Formula; Space group; System; Method; Remark; Result; lab value
HfTaInAl; P4mm; -; HSEsol; -; lowest optical phonon at the zone centre (negative if imaginary) 91.35 cm⁻¹; -
calcium tin sulfide (Ca2SnS3); P-3m1; -; MACE-MPA-0 (machine-learned potential); -; lowest optical phonon at the zone centre (negative if imaginary) 58.58 cm⁻¹; -
chromium boride (CrB4); Immm; -; HSE06; -; lowest optical phonon at the zone centre (negative if imaginary) 384.6 cm⁻¹; -
ε-Ti2N; -; -2% biaxial strain parallel to (110); GFN1-xTB (tight binding); -; lowest optical phonon at the zone centre (negative if imaginary) -138.4 cm⁻¹; -
lanthanum sulfide (La2S3); R-3c; -; PBEsol; -; "lowest optical phonon at the zone centre (negative if imaginary) 67.67 cm⁻¹; mean lattice thermal conductivity at 300 K 2.754 W/(m K); lattice thermal conductivity across the c axis at 300 K 2.869 W/(m K); lattice thermal conductivity along the c axis at 300 K 2.522 W/(m K); mean lattice thermal conductivity at 300 K with a single isotope of each element 2.756 W/(m K)"; "La2S3 (phase not stated): thermal conductivity 2.3 W/(m K) (293 K); La2S3 (γ, Th3P4-defect structure, I-43d): thermal conductivity 2.3 W/(m K)"
Ga3AlAs3Sb; R3m; +1.2% shear strain between [0001] and [1-100]; PET-OMat-S+D3(BJ) (machine-learned potential); -; lowest optical phonon at the zone centre (negative if imaginary) 39.96 cm⁻¹; -
barium lanthanum tantalum oxide (Ba2LaTaO6); C2/m; -; PBEsol; -; lowest optical phonon at the zone centre (negative if imaginary) 64.79 cm⁻¹; -
CaZnAsF; P4/nmm; -; PET-MAD-S 1.6 (machine-learned potential); -; "lowest optical phonon at the zone centre (negative if imaginary) 72.70 cm⁻¹; mean lattice thermal conductivity at 300 K 2.916 W/(m K); lattice thermal conductivity across the c axis at 300 K 3.423 W/(m K); lattice thermal conductivity along the c axis at 300 K 1.901 W/(m K); mean lattice thermal conductivity at 300 K with a single isotope of each element 2.932 W/(m K)"; -
HfW4VN6; P3m1; -; PBEsol; "not the ground state; doubtful"; lowest optical phonon at the zone centre (negative if imaginary) 32.88 cm⁻¹; -
cesium magnesium hydride (Cs2MgH4); I4/mmm; -; PBEsol; -; "lowest optical phonon at the zone centre (negative if imaginary) 62.57 cm⁻¹; mean electronic relative permittivity 3.850; long-wavelength refractive index (mean over directions) 1.962; birefringence (extraordinary less ordinary index) -0.073"; -
MgY2SiO6; I4/m; -; PBEsol; -; "lowest optical phonon at the zone centre (negative if imaginary) -170.8 cm⁻¹; mean electronic relative permittivity 4.363; long-wavelength refractive index (mean over directions) 2.089; birefringence (extraordinary less ordinary index) 0.109"; -
Bi2SSe2; R-3m; -; LDA; -; lowest optical phonon at the zone centre (negative if imaginary) 45.23 cm⁻¹; -
CTe2; Pa-3; -; rVV10; -; lowest optical phonon at the zone centre (negative if imaginary) 19.24 cm⁻¹; -
gold gallium sulfide (AuGaS2); P42/m; -; PBEsol; -; "lowest optical phonon at the zone centre (negative if imaginary) 49.18 cm⁻¹; mean electronic relative permittivity 4.737; long-wavelength refractive index (mean over directions) 2.176; birefringence (extraordinary less ordinary index) 0.122"; -
MoRuNiAl intermetallic; F-43m; -; r2SCAN; -; lowest optical phonon at the zone centre (negative if imaginary) 141.8 cm⁻¹; -
Mn2Ge; P63/mmc; -; HSE06; doubtful; lowest optical phonon at the zone centre (negative if imaginary) 76.23 cm⁻¹; -
Al3PAsSb; C222; uniaxially strained by -2% along [010]; PBEsol; -; "lowest optical phonon at the zone centre (negative if imaginary) 69.71 cm⁻¹; mean lattice thermal conductivity at 300 K 21.09 W/(m K); mean lattice thermal conductivity at 300 K with a single isotope of each element 21.33 W/(m K)"; -
Ba2GaSbO6; Fm-3m; -; r2SCAN; -; "lowest optical phonon at the zone centre (negative if imaginary) 134.6 cm⁻¹; mean lattice thermal conductivity at 300 K 6.995 W/(m K); mean lattice thermal conductivity at 300 K with a single isotope of each element 7.035 W/(m K)"; -
niobium gallium chloride (NbGaCl6); R-3; -; r2SCAN; -; "lowest optical phonon at the zone centre (negative if imaginary) 13.87 cm⁻¹; mean electronic relative permittivity 5.106; long-wavelength refractive index (mean over directions) 2.260"; -
TaPd2; Immm; -; HISS; -; lowest optical phonon at the zone centre (negative if imaginary) 125.7 cm⁻¹; -
TlIn3H4Se4; P1; -; HSE06+D3(BJ); doubtful: the result may have an error that comes from the set-up or the analysis; lowest optical phonon at the zone centre (negative if imaginary) -89.73 cm⁻¹; -
ordered CdS0.25Se0.75; R3m; +2% biaxial strain parallel to (0001); r2SCAN; -; lowest optical phonon at the zone centre (negative if imaginary) 29.02 cm⁻¹; -
SF6; Im-3m; P = 8 GPa; LDA; -; lowest optical phonon at the zone centre (negative if imaginary) -110.0 cm⁻¹; -
Au2HgGeS2Te2; C2; -; r2SCAN; -; "lowest optical phonon at the zone centre (negative if imaginary) 25.82 cm⁻¹; mean electronic relative permittivity 8.721; long-wavelength refractive index (mean over directions) 2.953"; -